Simulation summary

Formula, System, Functional, ⟨d_NN⟩ [Å], Thickness t measured between outermost atomic centres [Å], d_NN between a substituted site and the rest of the film [Å]
Al4 Ir2 Mn1, "(0001) slab, approximately 13 Å thick, indexed in the ordered unit cell, with Sn on the outermost Al sites", GGA-PBEsol, 2.548, 12.38, 2.763